Computed values

ordered Hf₀.₅Zr₀.₅O₂ (space group Pc), iron incorporated on the hafnium sublattice, net spin 4 μB at charge +2 and 5 μB at charge +1, in a metastable form at charge +2 by HSE06 (remark: the same atoms are lower as another defect; may be a broken-symmetry spin state; the spin is unsure; the host itself traps this carrier about as well) → transition level ε(2+/+) measured from the VBM 0.37 eV, transition level ε(2+/+) measured down from the CBM 5.25 eV
hydroxylated monoclinic ZrO2(-111), with 4.5 bridging OH per nm², N atom (bonded to 2 C and Si; accepting an H bond from O) of intact adsorbed SiH2(NEt2)2, coverage 0.75 per nm² by PBEsol ΔSCF on r²SCAN+rVV10 geometries (remark: not checked against measurements; a bond of the surface opens) → core-level N 1s binding-energy shift relative to N bonded to 2 C and Si in gaseous SiH2(NEt2)2 -0.65 eV